crystal  symmetry  functional  remark  formation energy [eV/atom]  experiment
V₆In₂N  Fm3̄m, no. 225  r²SCAN-L  -  -0.23  -
RuPt3Cu2Al6  I4mm  optB86b-vdW  doubtful: it includes the strain energy of another functional's geometry  -0.67  -
NbPd  Pmma, no. 51  MS-B86bl  doubtful: it includes the strain energy of another functional's geometry  -0.32  -
LaRu₂In₂B  P4/mmm, no. 123  BEEF-vdW  -  -0.33  -
MoSi2-type Zr2Pd  I4/mmm  PBEsol  -  -0.50  -
Ca₃BAsO₃  P6₃/mmc, no. 194  TPSS  doubtful: it includes the strain energy of another functional's geometry  -2.45  -
CaAl2Si2-type BaMg₂As₂  -  r²SCAN  -  -1.16  -
ScCu₂Ga  P4/mmm, no. 123  r²SCAN  -  -0.20  -
ordered PbS₀.₇₅Se₀.₂₅  C2/m, no. 12  PBEsol  -  -0.55  -
LaPtCu₄  F4̄3m, no. 216  HSE06  -  -0.36  -
Mg3Zn4Te7  R3m  HSE06  -  -0.79  -
Pb3SnSTe3  R3m  PBEsol  -  -0.39  -
ordered Ta₀.₅Nb₀.₅C  I4₁/amd, no. 141  PBEsol  -  -0.66  -
Ca₆SeTe₅  C2/m, no. 12  r²SCAN  -  -1.98  -
K2YScTe4  P2/m  HSE06  -  -1.54  -
Ga3AlAs2N2  P3m1  HSE06  doubtful: it includes the strain energy of another functional's geometry  -0.17  -
Cs₃Ag₂Br  P4/mmm, no. 123  LDA  -  -0.55  -
ZrAuGa  F4̄3m, no. 216  PBEsol  -  -0.59  -
ordered AlP₀.₄As₀.₆  Cm, no. 8  r²SCAN  -  -0.68  -
Ti₃MoC₃N  R3m, no. 160  r²SCAN  -  -1.05  -
RbAuSeS₂  C2/c, no. 15  r²SCAN+D3(BJ)-ATM  doubtful: it includes the strain energy of another functional's geometry  -0.59  -
ordered Cd₀.₂Hg₀.₈Se₀.₈Te₀.₂  Cm, no. 8  r²SCAN  doubtful: it includes the strain energy of another functional's geometry  -0.32  -
BaCu₂Al  R3̄m, no. 166  MS0  -  -0.23  -
ordered AuGa₀.₅Al₀.₅Se₂  I4̄2m, no. 121  PBEsol  -  -0.33  -
BeHg3S2Te2  R3m  PBEsol  -  -0.23  -
SrAl2O4  P21/m  PBEsol  -  -3.08  SrAl2O4 (α, P21): formation enthalpy = -2338.9 kJ/mol (298 K)
Ca3PI3  Pmm2  WC  -  -1.55  -
Cu₂InAuSn₂  P4̄m2, no. 115  SevenNet-l3i5 (machine-learned potential)  -  -0.01  -
Li₂SnPbSe₃  Cm, no. 8  TPSS  -  -0.84  -
stannite Cu2HgSnSe4  I-42m  PBEsol  -  -0.26  -
Cs₂NaAsBr₆  Fm3̄m, no. 225  MACE-MPA-0 (machine-learned potential)  -  -1.39  -
NaKHgTe  F-43m  MS-B86bl  -  -0.71  -